First-principles data

At the HSE06 hybrid DFT level, VWSn in I4/mmm shows a DOS within ~0.2 eV of E$_{F}$ of 0.634 states/eV per atom.

According to r2SCAN meta-GGA, an aluminium tetraoxycarbide(010) slab in Cmc2$_{1}$ (8.6 Å film) has an ionization energy of 5.71 eV.

According to WC, a neutral Zn antisite on the Cd site (ZnCd) in CdZn$_{2}$SeTe$_{2}$ in I$\bar{4}$m2 (30-atom cell, from the pure elements) (remark: doubtful: it includes the strain energy of another functional's geometry) has a formation enthalpy of 0.01 eV.

According to GGA-PBEsol, the (010) surface of TaW3Mo4 in Immm (6.7 Å film) has an E$_{vac}$ − E$_{F}$ of 4.85 eV.

At the DFT-LDA level, a thin film exposing the (110) face of iron tetraphosphide (about 9 Å thick, with Sb for the outermost P) shows a calculated band-gap energy of 0.53 eV.

According to mBEEF, InAu2SbBi2 in R3m (remark: doubtful: it includes the strain energy of another functional's geometry) has a formation energy of -0.13 eV per atom.

According to BEEF-vdW, a neutral Zn vacancy (VZn) (site 1 of 3) in Ba$_{2}$Zn$_{4}$InGe$_{3}$ in P$\bar{4}$m2 (30-atom cell) has a DOS within ~0.4 eV of E$_{F}$ of 0.344 states/eV per atom.

According to optPBE-vdW, a (001) film of CoPt (about 7 Å thick, with Pd for the outermost Pt) has a net magnetization of 1.01 μB/atom.

At the AM05 level, a neutral H vacancy (VH) in Ni$_{2}$H in P$\bar{3}$m1 (27-atom cell) shows a DOS within ~0.4 eV of E$_{F}$ of 1.454 states/eV per atom, a near-E$_{F}$ spin polarization of -24.46 %, a total spin magnetic moment of the cell of 3.8 μB and a largest on-site spin moment of 0.277 μB.

According to GGA-PBEsol, a VTaO$_{4}$(010) slab in P2$_{1}$/c (4.7 Å film) has a largest on-site spin moment of 1.462 μB.

At the r2SCAN meta-GGA level, Ni$_{4}$Au$_{2}$Cu$_{3}$ in C2/m shows a net magnetization of 0.16 μB/atom.

At the r2SCAN meta-GGA level, a neutral B antisite on the Al site (BAl) in Ti$_{3}$AlB$_{4}$ in Pmmm (32-atom cell) shows a DOS within ~0.4 eV of E$_{F}$ of 0.390 states/eV per atom.

At the SCAN+rVV10 level, W substituting for Hf (6-fold site) in Hf10VSnSb4 in C2 (1 in 20) (remark: doubtful: it includes the strain energy of another functional's geometry) shows a substitution energy of 1.15 eV.

According to r2SCAN meta-GGA, a neutral Li vacancy (VLi) in LiLuS$_{2}$ in R$\bar{3}$m (28-atom cell) has an average outward displacement of the defect's nearest neighbors of 0.054 Å and a displacement d$_{max}$ of the most displaced host atom of 0.058 Å.

At the HSE06 hybrid DFT level, La$_{2}$Ru$_{2}$Al in C2/c shows a calculated band-gap energy of 0.00 eV.

According to HSE06 hybrid DFT, a (0001) film of Fe7Ni2 (about 7 Å thick ({111} on the underlying cubic axes)) has a net magnetization of 2.54 μB/atom.